First-principles data

Q: What does rev-vdW-DF2 give for the reaction 1/2 [Cu(iPr-amd)]2(g) + 1/2 Al(C2H5)3(g) → Cu(s) + 1/2 Al(iPr-amd)(C2H5)2(g) + 1/2 HiPr-amd(g) + 1/2 C2H4(g) (HiPr-amd: N,N'-diisopropylacetamidine, iPr-amd: N,N'-diisopropylacetamidinate) (remark: this method missed its lab check, putting depositions too far uphill)?
A: The electronic reaction energy is -0.95 eV, the reaction free energy with each gas at 1 bar (200 °C) is -1.38 eV, the reaction free energy with each gas at 1 bar (300 °C) is -1.46 eV and the reaction free energy with each gas at 1 bar (400 °C) is -1.55 eV.

Task: estimate the r2SCAN+rVV10 result for an antiparallel bilayer of GaSe-type AlSe on HfSe2 in AbC AccA stacking (registry given bottom first, anions in caps, strained to a shared lattice constant a) (remark: not checked against measurements).
Answer: valence band maximum relative to the vacuum above (at Γ) -5.829 eV, share of the valence band maximum on layer 1 from the bottom 100 %, share of the valence band maximum on layer 2 from the bottom 0.00 %, conduction band minimum relative to the vacuum above (at M) -4.916 eV, share of the conduction band minimum on layer 1 from the bottom 99 % and share of the conduction band minimum on layer 2 from the bottom 1 %

Task: estimate the PBEsol on HSE06 geometries result for a pair made of interstitial N and a Si-on-Al substitution in wurtzite aluminium nitride (charge -1, spin 1/2, about C1 symmetry, nucleus: Al with 4 N at 1.86 to 1.90 Å, 4.98 Å from the atom with the most spin) (remark: this charge is never the stable one).
Answer: quadrupole coupling eQVzz/h of ²⁷Al 2.65 MHz and net spin on the atom (in its Voronoi cell) 0.008 electrons

Task: estimate the HSE06 ΔSCF result for a Ge atom (bonded to 3 Si at 2.40 to 2.66 Å and 1 Ge at 2.45 Å; 2.1 Å from the defect's centre; 6.6 Å into the Si0.5Ge0.5 from the interface) at a Ge vacancy (charge -2; 7.8 Å into the Si0.5Ge0.5 from the interface) in a stack of pseudomorphic Si0.5Ge0.5 on Si(001) (remark: atoms' shifts narrowly missed their lab check; one small model of the interface).
Answer: core-level Ge 2p binding-energy shift (relative to the same atom without the defect) -0.87 eV

Q: What does r2SCAN with half a core hole give for an O atom (neighbours In at 2.19 Å (which has 6 O), In at 2.20 Å (6 O), In at 2.24 Å (6 O), In at 2.36 Å (6 O), In at 2.46 Å (6 O)) in amorphous In-Ga-Zn-O (In:Ga:Zn = 4:1:1) (quenched structure 6, no defects, broadening of 1 eV, energy axis shifted so the ZnO peak matches experiment) (remark: such values missed their lab check; a learned potential made the glass)?
A: The onset of the O K-edge absorption (where the cross-section reaches 0.25 Mb) is 531.80 eV, the centroid of the O K-edge absorption (over 528 to 548 eV) is 538.07 eV, the peak energy of the O K-edge absorption (1st of 2 peaks) is 534.1 eV and the peak energy of the O K-edge absorption (2nd of 2 peaks) is 537.9 eV.

Q: What does r2SCAN+rVV10 give for a gain peak (mostly the bend of NH bonded to two Si) in the infrared difference spectrum (after less before, reacting groups only, field normal to the surface, 20 cm-1 line width) of the step N-H* + Si(nPr)(OMe)3 → N-Si(nPr)(OMe)2* + MeOH on β-Si3N4(0001) surface terminated with 6.0 NH2 and 6.0 NH per nm² (1.5 nm² surface cell) (remark: not checked against measurements; the product may have lower forms)?
A: The infrared intensity gained (per cell, as that of one line of the same height) is 75 km/mol.

Q: What does ωB97M-V//ωB97X-D3(BJ) give for the gas-phase dissociation TaCl4(hfac) → TaCl4 + hfac (hfac: hexafluoroacetylacetonato) (remark: not checked against measurements)?
A: The bond dissociation energy at 0 K is 4.12 eV.

Task: estimate the r2SCAN result for an O atom (neighbours Ga at 1.87 Å (which has 4 O), Ga at 1.88 Å (4 O), Ga at 1.91 Å (4 O); 2.2 Å from the defect) at an O vacancy holding one H (charge +1; as H on metal; the missing O was bonded to 3 Ga; nearest metals Ga at 2.0 Å, Ga at 2.0 Å, Ga at 2.2 Å, Ga at 3.1 Å and Ga at 3.3 Å) in Ga2O3 in the amorphous phase (remark: not checked against measurements; a learned potential made the glass; without the cell's charged background, about 0.2 eV higher per unit of positive charge; with the core hole its sign may differ).
Answer: initial-state O 1s binding-energy shift (relative to its element's mean in the defect-free film) 0.85 eV and initial-state O 1s binding-energy shift (relative to the same atom without the defect) 1.12 eV

Task: estimate the PBEsol result for a single Ti adatom at a B step (with a triangular microfacet) of Ti(0001) (remark: the same calculation in r2SCAN+rVV10 missed its lab check on barriers; the program warned about an electronic state; functionals disagree on its spin).
Answer: hopping barrier along the step's foot 0.322 eV

Q: What does RPBE at r2SCAN's lattice give for a pair made of a vacant O site and an Al-on-Y substitution in bixbyite yttrium(III) oxide (charge state -2, C1 symmetry)?
A: The mean distance from Al to 2 O neighbours (for the defect's Al) is 1.856 Å.

Task: estimate the ωB97M-V//r2SCAN+rVV10 result for the ligand transfer F* + GeCl4 → Cl* + GeFCl3, which hands Cl to a top Ga atom (originally bonded to 5 F) on fivefold site of GaF3(01-12) (2.01 nm² supercell) (remark: r2SCAN+rVV10 missed its lab check on barriers).
Answer: activation barrier (from the adsorbed state) 0.21 eV, transition-state energy (relative to the separated reactants) -0.54 eV and reverse barrier (from the adsorbed products) 0.27 eV

Task: estimate the transition-state theory on PBEsol result for In/Rh(110) (single adatom) (remark: the same calculation in r2SCAN+rVV10 missed its lab check on barriers).
Answer: rate per path of hopping in the easiest direction (25 °C) 1.5e+06 s⁻¹, rate per path of hopping in the easiest direction (100 °C) 2.5e+07 s⁻¹, rate per path of hopping in the easiest direction (250 °C) 6e+08 s⁻¹ and rate per path of hopping in the easiest direction (400 °C) 3.5e+09 s⁻¹